Computed values

An O atom (bonded to 1 Ga and 3 Zn at 1.89 to 2.11 Å) in In-Ga-Zn oxide (amorphous, 3:1:2 metal atomic ratio) (pristine, quenched model 6) was studied in r2SCAN with semicore states (remark: such values missed their lab check; a learned potential made the glass), where its C_Q(¹⁷O) equals -1.92 MHz.
Within HSE06 on r2SCAN geometries, an O atom (bonded to 2 In and 2 Zn at 1.96 to 2.16 Å) in amorphous InGaZnO<sub>4</sub> with a low mass density of 5.53 g cm⁻³ (pristine, quenched model 2) (remark: such values missed their lab check; a learned potential made the glass) is found to have a C_Q(¹⁷O) of 1.95 MHz.
An O atom (bonded to 2 Ga and 1 Zn; 2.66 Å from the defect) at interstitial H (charge -1; as H on metal; nearest metals Ga at 1.7 Å, Ga at 1.7 Å, Ga at 2.8 Å, Ga at 3.1 Å and Zn at 3.3 Å) in In-Ga-Zn oxide (amorphous, 2:1:1 metal atomic ratio) was studied in LAK on r2SCAN geometries (remark: such values missed their lab check; a learned potential made the glass; usually not the lowest form at this charge; the sign means little, as η is near 1), where its C_Q(¹⁷O) equals -4.44 MHz.
Within HSE06 on r2SCAN geometries, an O atom (bonded to 1 In, 1 Ga and 2 Zn; 3.11 Å from the defect) at interstitial H (charge -1; as H on metal; nearest metals Zn at 1.6 Å, Ga at 1.8 Å, In at 3.0 Å, Zn at 3.5 Å and In at 3.5 Å) in In-Ga-Zn oxide (amorphous, 2:1:2 metal atomic ratio) (remark: such values missed their lab check; a learned potential made the glass; usually not the lowest form at this charge; includes a lasting rearrangement of the glass) is found to have a C_Q(¹⁷O) of -1.74 MHz.
An O atom (bonded to 2 In and 1 Ga; 3.38 Å from the defect) at interstitial H (charge -1; as H on metal; nearest metals In at 1.8 Å, Ga at 2.7 Å, In at 2.9 Å, Ga at 3.3 Å and Ga at 3.7 Å) in In-Ga-Zn oxide (amorphous, 2:2:1 metal atomic ratio) was studied in r2SCAN (remark: such values missed their lab check; a learned potential made the glass; usually not the lowest form at this charge; includes a lasting rearrangement of the glass), where its C_Q(¹⁷O) equals 6.34 MHz and its electric-field-gradient (EFG) asymmetry η equals 0.59.
Within LAK on r2SCAN geometries, an O atom (bonded to 1 In, 1 Ga and 2 Zn; 3.20 Å from the defect) at an O vacancy (charge 0; the missing O was bonded to 1 In, 1 Ga and 1 Zn; nearest metals Ga at 1.5 Å, In at 1.7 Å, Zn at 2.3 Å, In at 3.2 Å and Zn at 3.4 Å) in In-Ga-Zn oxide (amorphous, 4:2:3 metal atomic ratio) (remark: such values missed their lab check; a learned potential made the glass) is found to have a C_Q(¹⁷O) of 2.05 MHz.
An O atom (bonded to 3 In and 1 Zn; 2.67 Å from the defect) at an O vacancy (charge +2; the missing O was bonded to 1 In and 2 Zn; nearest metals Zn at 2.2 Å, Zn at 2.3 Å, In at 2.4 Å, Zn at 3.1 Å and In at 3.1 Å) in In-Ga-Zn oxide (amorphous, 2:1:3 metal atomic ratio) was studied in HSE06 on r2SCAN geometries (remark: such values missed their lab check; a learned potential made the glass), where its C_Q(¹⁷O) equals 4.69 MHz.